LaRh2Ge2 in I4/mmm, cell and coordinates from the r²SCAN meta-GGA
functional: r2SCAN + SOC + Boltzmann transport with a constant relaxation time
remark: the same calculation in r2SCAN missed its lab check on Hall coefficients for a constant mean free path; a component's sign depends on the scattering that is assumed; so anisotropic that a polycrystal's value can lie far from the mean
initial slope dρ_H/dB of the ordinary Hall resistivity for B ∥ a at 295 K (negative if electron-like): 4.93 ×10⁻¹⁰ m³/C
ordinary Hall coefficient R0 in the low-field limit (T = 295 K, H ∥ c, negative for electrons): 2.27 ×10⁻¹⁰ m³/C
directionally averaged low-field Hall coefficient R0 at T = 295 K: 4.04 ×10⁻¹⁰ m³/C

LaCoAl4 in Pmma, r2SCAN structure, axes b < c < a
functional: HSE06 + Boltzmann transport with a constant mean free path
remark: the same calculation in r2SCAN missed its lab check; a component's sign depends on the scattering that is assumed
initial slope dρ_H/dB of the ordinary Hall resistivity for B ∥ a at 295 K (negative if electron-like): -12.0 ×10⁻¹⁰ m³/C
ordinary RH (B ∥ b, B → 0, 295 K): -0.729 ×10⁻¹⁰ m³/C
ordinary Hall coefficient R0 in the low-field limit (T = 295 K, H ∥ c, negative for electrons): -69.9 ×10⁻¹⁰ m³/C
directionally averaged low-field Hall coefficient R0 at T = 295 K: -27.5 ×10⁻¹⁰ m³/C

ZrGeTe in P4/nmm, cell and coordinates from the r²SCAN meta-GGA
functional: PBEsol + Boltzmann transport with a constant relaxation time
remark: the same calculation in r2SCAN missed its lab check on Hall coefficients for a constant mean free path; so anisotropic that a polycrystal's value can lie far from the mean
initial slope dρ_H/dB of the ordinary Hall resistivity for B ∥ a at 295 K (negative if electron-like): -9.45 ×10⁻¹⁰ m³/C
ordinary Hall coefficient R0 in the low-field limit (T = 295 K, H ∥ c, negative for electrons): 3.14 ×10⁻¹⁰ m³/C
directionally averaged low-field Hall coefficient R0 at T = 295 K: -5.25 ×10⁻¹⁰ m³/C

NaCl-type SnAs, cell and coordinates from the r²SCAN meta-GGA
functional: LAK + Boltzmann transport with a constant mean free path
remark: the same calculation in r2SCAN missed its lab check
low-field ordinary Hall constant at 295 K (positive if hole-like): -2.62 ×10⁻¹⁰ m³/C

RbGa7 in R-3m, r2SCAN structure
functional: LAK + Boltzmann transport with a constant mean free path
remark: the same calculation in r2SCAN missed its lab check; a component's sign depends on the scattering that is assumed; so anisotropic that a polycrystal's value can lie far from the mean
initial slope dρ_H/dB of the ordinary Hall resistivity for B ∥ a at 295 K (negative if electron-like): -73.5 ×10⁻¹⁰ m³/C
ordinary Hall coefficient R0 in the low-field limit (T = 295 K, H ∥ c, negative for electrons): -25.9 ×10⁻¹⁰ m³/C
directionally averaged low-field Hall coefficient R0 at T = 295 K: -57.7 ×10⁻¹⁰ m³/C

Zr2Ga in I4/mcm, cell and coordinates from the r²SCAN meta-GGA
functional: r2SCAN + SOC + Boltzmann transport with a constant relaxation time
remark: the same calculation in r2SCAN missed its lab check on Hall coefficients for a constant mean free path
initial slope dρ_H/dB of the ordinary Hall resistivity for B ∥ a at 295 K (negative if electron-like): 1.07 ×10⁻¹⁰ m³/C
ordinary Hall coefficient R0 in the low-field limit (T = 295 K, H ∥ c, negative for electrons): 4.04 ×10⁻¹⁰ m³/C
directionally averaged low-field Hall coefficient R0 at T = 295 K: 2.06 ×10⁻¹⁰ m³/C

famatinite Cu3SbS4 in I-42m, r2SCAN structure
functional: PBEsol + Boltzmann transport with a constant mean free path
remark: the same calculation in r2SCAN missed its lab check; it has a gap, or nearly one, in some functional, so may be no metal; the mean Hall coefficient's sign depends on the scattering that is assumed
initial slope dρ_H/dB of the ordinary Hall resistivity for B ∥ a at 295 K (negative if electron-like): 20.3 ×10⁻¹⁰ m³/C
ordinary Hall coefficient R0 in the low-field limit (T = 295 K, H ∥ c, negative for electrons): -0.186 ×10⁻¹⁰ m³/C
directionally averaged low-field Hall coefficient R0 at T = 295 K: 13.5 ×10⁻¹⁰ m³/C

CaNi2As2 in I4/mmm, cell and coordinates from the r²SCAN meta-GGA
functional: r2SCAN + SOC + Boltzmann transport with a constant mean free path
remark: the same calculation in r2SCAN missed its lab check
initial slope dρ_H/dB of the ordinary Hall resistivity for B ∥ a at 295 K (negative if electron-like): 1.66 ×10⁻¹⁰ m³/C
ordinary Hall coefficient R0 in the low-field limit (T = 295 K, H ∥ c, negative for electrons): -0.345 ×10⁻¹⁰ m³/C
directionally averaged low-field Hall coefficient R0 at T = 295 K: 0.994 ×10⁻¹⁰ m³/C

SrPt2 in Fd-3m, cell and coordinates from the r²SCAN meta-GGA
functional: HSE06 + Boltzmann transport with a constant mean free path
remark: the same calculation in r2SCAN missed its lab check; the mean Hall coefficient's sign depends on the scattering that is assumed
low-field ordinary Hall constant at 295 K (positive if hole-like): -2.53 ×10⁻¹⁰ m³/C

LaRhGe2 in Cmcm, r²SCAN geometry, c < a < b setting
functional: LAK + Boltzmann transport with a constant mean free path
remark: the same calculation in r2SCAN missed its lab check; a component's sign depends on the scattering that is assumed; so anisotropic that a polycrystal's value can lie far from the mean
initial slope dρ_H/dB of the ordinary Hall resistivity for B ∥ a at 295 K (negative if electron-like): 4.16 ×10⁻¹⁰ m³/C
ordinary RH (B ∥ b, B → 0, 295 K): -0.134 ×10⁻¹⁰ m³/C
ordinary Hall coefficient R0 in the low-field limit (T = 295 K, H ∥ c, negative for electrons): 1.80 ×10⁻¹⁰ m³/C
directionally averaged low-field Hall coefficient R0 at T = 295 K: 1.94 ×10⁻¹⁰ m³/C

V3B2 in P4/mbm, cell and coordinates from the r²SCAN meta-GGA
functional: LAK + Boltzmann transport with a constant relaxation time
remark: the same calculation in r2SCAN missed its lab check on Hall coefficients for a constant mean free path
initial slope dρ_H/dB of the ordinary Hall resistivity for B ∥ a at 295 K (negative if electron-like): 1.81 ×10⁻¹⁰ m³/C
ordinary Hall coefficient R0 in the low-field limit (T = 295 K, H ∥ c, negative for electrons): 3.81 ×10⁻¹⁰ m³/C
directionally averaged low-field Hall coefficient R0 at T = 295 K: 2.47 ×10⁻¹⁰ m³/C

RuSb in Pnma, structure optimized with r2SCAN, axes chosen so that c > a > b
functional: r2SCAN + Boltzmann transport with a constant relaxation time
remark: this method missed its lab check on Hall coefficients for a constant mean free path; a component's sign depends on the scattering that is assumed
initial slope dρ_H/dB of the ordinary Hall resistivity for B ∥ a at 295 K (negative if electron-like): 2.15 ×10⁻¹⁰ m³/C
ordinary RH (B ∥ b, B → 0, 295 K): -3.20 ×10⁻¹⁰ m³/C
ordinary Hall coefficient R0 in the low-field limit (T = 295 K, H ∥ c, negative for electrons): 0.908 ×10⁻¹⁰ m³/C
directionally averaged low-field Hall coefficient R0 at T = 295 K: -0.044 ×10⁻¹⁰ m³/C

CaCdSn in P-62m, cell and coordinates from the r²SCAN meta-GGA
functional: PBEsol + Boltzmann transport with a constant relaxation time
remark: the same calculation in r2SCAN missed its lab check on Hall coefficients for a constant mean free path; the mean Hall coefficient's sign depends on the scattering that is assumed
initial slope dρ_H/dB of the ordinary Hall resistivity for B ∥ a at 295 K (negative if electron-like): -3.74 ×10⁻¹⁰ m³/C
ordinary Hall coefficient R0 in the low-field limit (T = 295 K, H ∥ c, negative for electrons): -1.50 ×10⁻¹⁰ m³/C
directionally averaged low-field Hall coefficient R0 at T = 295 K: -2.99 ×10⁻¹⁰ m³/C

Y2Rh3Ge in R-3m, r2SCAN structure
functional: HSE06 + Boltzmann transport with a constant mean free path
remark: the same calculation in r2SCAN missed its lab check; so anisotropic that a polycrystal's value can lie far from the mean
initial slope dρ_H/dB of the ordinary Hall resistivity for B ∥ a at 295 K (negative if electron-like): -1.34 ×10⁻¹⁰ m³/C
ordinary Hall coefficient R0 in the low-field limit (T = 295 K, H ∥ c, negative for electrons): 3.35 ×10⁻¹⁰ m³/C
directionally averaged low-field Hall coefficient R0 at T = 295 K: 0.220 ×10⁻¹⁰ m³/C

Lu5Ir2 in C2/c, r2SCAN structure, axes b < c < a
functional: r2SCAN + Boltzmann transport with a constant relaxation time
remark: this method missed its lab check on Hall coefficients for a constant mean free path
directionally averaged low-field Hall coefficient R0 at T = 295 K: -6.02 ×10⁻¹⁰ m³/C

CaCoSi in P4/nmm, cell and coordinates from the r²SCAN meta-GGA
functional: PBEsol + Boltzmann transport with a constant relaxation time
remark: the same calculation in r2SCAN missed its lab check on Hall coefficients for a constant mean free path; without dispersion, so weakly bound layers or chains may lie too far apart
initial slope dρ_H/dB of the ordinary Hall resistivity for B ∥ a at 295 K (negative if electron-like): 1.90 ×10⁻¹⁰ m³/C
ordinary Hall coefficient R0 in the low-field limit (T = 295 K, H ∥ c, negative for electrons): 1.26 ×10⁻¹⁰ m³/C
directionally averaged low-field Hall coefficient R0 at T = 295 K: 1.69 ×10⁻¹⁰ m³/C

Li2Ni12P7 in P-6, cell and coordinates from the r²SCAN meta-GGA
functional: r2SCAN + Boltzmann transport with a constant relaxation time
remark: this method missed its lab check on Hall coefficients for a constant mean free path; a component's sign depends on the scattering that is assumed; so anisotropic that a polycrystal's value can lie far from the mean
initial slope dρ_H/dB of the ordinary Hall resistivity for B ∥ a at 295 K (negative if electron-like): 6.08 ×10⁻¹⁰ m³/C
ordinary Hall coefficient R0 in the low-field limit (T = 295 K, H ∥ c, negative for electrons): -2.45 ×10⁻¹⁰ m³/C
directionally averaged low-field Hall coefficient R0 at T = 295 K: 3.23 ×10⁻¹⁰ m³/C

BaPd2As2 in I4/mmm, cell and coordinates from the r²SCAN meta-GGA
functional: PBEsol + Boltzmann transport with a constant relaxation time
remark: the same calculation in r2SCAN missed its lab check on Hall coefficients for a constant mean free path; a component's sign depends on the scattering that is assumed; so anisotropic that a polycrystal's value can lie far from the mean
initial slope dρ_H/dB of the ordinary Hall resistivity for B ∥ a at 295 K (negative if electron-like): 2.43 ×10⁻¹⁰ m³/C
ordinary Hall coefficient R0 in the low-field limit (T = 295 K, H ∥ c, negative for electrons): 3.18 ×10⁻¹⁰ m³/C
directionally averaged low-field Hall coefficient R0 at T = 295 K: 2.68 ×10⁻¹⁰ m³/C

pyrite-type CuTe2, cell and coordinates from the r²SCAN meta-GGA
functional: PBEsol + Boltzmann transport with a constant mean free path
remark: the same calculation in r2SCAN missed its lab check
low-field ordinary Hall constant at 295 K (positive if hole-like): 0.624 ×10⁻¹⁰ m³/C

Zr2Ni7 in C2/m, geometry optimized at the r²SCAN level, axis convention a < c < b
functional: HSE06 + Boltzmann transport with a constant mean free path
remark: the same calculation in r2SCAN missed its lab check
directionally averaged low-field Hall coefficient R0 at T = 295 K: 0.090 ×10⁻¹⁰ m³/C

Lu2Ni2In in P4/mbm, cell and coordinates from the r²SCAN meta-GGA
functional: r2SCAN + SOC + Boltzmann transport with a constant relaxation time
remark: the same calculation in r2SCAN missed its lab check on Hall coefficients for a constant mean free path
initial slope dρ_H/dB of the ordinary Hall resistivity for B ∥ a at 295 K (negative if electron-like): -1.27 ×10⁻¹⁰ m³/C
ordinary Hall coefficient R0 in the low-field limit (T = 295 K, H ∥ c, negative for electrons): -1.07 ×10⁻¹⁰ m³/C
directionally averaged low-field Hall coefficient R0 at T = 295 K: -1.20 ×10⁻¹⁰ m³/C

cubic LuCu5, cell and coordinates from the r²SCAN meta-GGA
functional: r2SCAN + SOC + Boltzmann transport with a constant relaxation time
remark: the same calculation in r2SCAN missed its lab check on Hall coefficients for a constant mean free path
low-field ordinary Hall constant at 295 K (positive if hole-like): 1.81 ×10⁻¹⁰ m³/C

ScZn12 in I4/mmm, r2SCAN structure
functional: PBEsol + Boltzmann transport with a constant mean free path
remark: the same calculation in r2SCAN missed its lab check; the mean Hall coefficient's sign depends on the scattering that is assumed
initial slope dρ_H/dB of the ordinary Hall resistivity for B ∥ a at 295 K (negative if electron-like): -0.818 ×10⁻¹⁰ m³/C
ordinary Hall coefficient R0 in the low-field limit (T = 295 K, H ∥ c, negative for electrons): 4.64 ×10⁻¹⁰ m³/C
directionally averaged low-field Hall coefficient R0 at T = 295 K: 1.00 ×10⁻¹⁰ m³/C

Ti2Sn3 in Cmce, geometry optimized at the r²SCAN level, axis convention a < c < b
functional: HSE06 + Boltzmann transport with a constant mean free path
remark: the same calculation in r2SCAN missed its lab check; the mean Hall coefficient's sign depends on the scattering that is assumed; so anisotropic that a polycrystal's value can lie far from the mean
initial slope dρ_H/dB of the ordinary Hall resistivity for B ∥ a at 295 K (negative if electron-like): 9.12 ×10⁻¹⁰ m³/C
ordinary RH (B ∥ b, B → 0, 295 K): 5.31 ×10⁻¹⁰ m³/C
ordinary Hall coefficient R0 in the low-field limit (T = 295 K, H ∥ c, negative for electrons): -1.65 ×10⁻¹⁰ m³/C
directionally averaged low-field Hall coefficient R0 at T = 295 K: 4.26 ×10⁻¹⁰ m³/C

Bi9I2 in P2_1/m, structure optimized with r2SCAN, axes chosen so that c > a > b
functional: LAK + Boltzmann transport with a constant mean free path
remark: the same calculation in r2SCAN missed its lab check; without dispersion, so weakly bound layers or chains may lie too far apart; the mean Hall coefficient's sign depends on the scattering that is assumed; so anisotropic that a polycrystal's value can lie far from the mean
directionally averaged low-field Hall coefficient R0 at T = 295 K: 9.07 ×10⁻¹⁰ m³/C

Li7Pb2 in P-3m1, r2SCAN structure
functional: PBEsol + Boltzmann transport with a constant mean free path
remark: the same calculation in r2SCAN missed its lab check; so anisotropic that a polycrystal's value can lie far from the mean
initial slope dρ_H/dB of the ordinary Hall resistivity for B ∥ a at 295 K (negative if electron-like): 9.62 ×10⁻¹⁰ m³/C
ordinary Hall coefficient R0 in the low-field limit (T = 295 K, H ∥ c, negative for electrons): 8.06 ×10⁻¹⁰ m³/C
directionally averaged low-field Hall coefficient R0 at T = 295 K: 9.10 ×10⁻¹⁰ m³/C

Rh3Te2 in Cmcm, r2SCAN structure, axes a < c < b
functional: r2SCAN + Boltzmann transport with a constant relaxation time
remark: this method missed its lab check on Hall coefficients for a constant mean free path; the mean Hall coefficient's sign depends on the scattering that is assumed; so anisotropic that a polycrystal's value can lie far from the mean
initial slope dρ_H/dB of the ordinary Hall resistivity for B ∥ a at 295 K (negative if electron-like): -4.12 ×10⁻¹⁰ m³/C
ordinary RH (B ∥ b, B → 0, 295 K): 3.15 ×10⁻¹⁰ m³/C
ordinary Hall coefficient R0 in the low-field limit (T = 295 K, H ∥ c, negative for electrons): 1.97 ×10⁻¹⁰ m³/C
directionally averaged low-field Hall coefficient R0 at T = 295 K: 0.335 ×10⁻¹⁰ m³/C

Ca2N in R-3m, cell and coordinates from the r²SCAN meta-GGA
functional: r2SCAN + Boltzmann transport with a constant mean free path
remark: this method missed its lab check; without dispersion, so weakly bound layers or chains may lie too far apart; so anisotropic that a polycrystal's value can lie far from the mean
initial slope dρ_H/dB of the ordinary Hall resistivity for B ∥ a at 295 K (negative if electron-like): -2.37 ×10⁻¹⁰ m³/C
ordinary Hall coefficient R0 in the low-field limit (T = 295 K, H ∥ c, negative for electrons): -4.44 ×10⁻¹⁰ m³/C
directionally averaged low-field Hall coefficient R0 at T = 295 K: -3.06 ×10⁻¹⁰ m³/C

YNiGe in Pnma, structure optimized with r2SCAN, axes chosen so that c > a > b
functional: r2SCAN + Boltzmann transport with a constant relaxation time
remark: this method missed its lab check on Hall coefficients for a constant mean free path
initial slope dρ_H/dB of the ordinary Hall resistivity for B ∥ a at 295 K (negative if electron-like): 6.28 ×10⁻¹⁰ m³/C
ordinary RH (B ∥ b, B → 0, 295 K): 0.347 ×10⁻¹⁰ m³/C
ordinary Hall coefficient R0 in the low-field limit (T = 295 K, H ∥ c, negative for electrons): 3.55 ×10⁻¹⁰ m³/C
directionally averaged low-field Hall coefficient R0 at T = 295 K: 3.39 ×10⁻¹⁰ m³/C

ReGe2 in C2/m, relaxed using the r2SCAN functional, b the shortest axis and a the longest
functional: LAK + Boltzmann transport with a constant relaxation time
remark: the same calculation in r2SCAN missed its lab check on Hall coefficients for a constant mean free path; a component's sign depends on the scattering that is assumed; so anisotropic that a polycrystal's value can lie far from the mean
directionally averaged low-field Hall coefficient R0 at T = 295 K: 3.43 ×10⁻¹⁰ m³/C

CaCu4Al8 in I4/mmm, cell and coordinates from the r²SCAN meta-GGA
functional: HSE06 + Boltzmann transport with a constant mean free path
remark: the same calculation in r2SCAN missed its lab check
initial slope dρ_H/dB of the ordinary Hall resistivity for B ∥ a at 295 K (negative if electron-like): 5.13 ×10⁻¹⁰ m³/C
ordinary Hall coefficient R0 in the low-field limit (T = 295 K, H ∥ c, negative for electrons): -0.769 ×10⁻¹⁰ m³/C
directionally averaged low-field Hall coefficient R0 at T = 295 K: 3.17 ×10⁻¹⁰ m³/C

LuPtAs in P6_3/mmc, cell and coordinates from the r²SCAN meta-GGA
functional: PBEsol + Boltzmann transport with a constant mean free path
remark: the same calculation in r2SCAN missed its lab check; so anisotropic that a polycrystal's value can lie far from the mean
initial slope dρ_H/dB of the ordinary Hall resistivity for B ∥ a at 295 K (negative if electron-like): -3.78 ×10⁻¹⁰ m³/C
ordinary Hall coefficient R0 in the low-field limit (T = 295 K, H ∥ c, negative for electrons): 23.5 ×10⁻¹⁰ m³/C
directionally averaged low-field Hall coefficient R0 at T = 295 K: 5.31 ×10⁻¹⁰ m³/C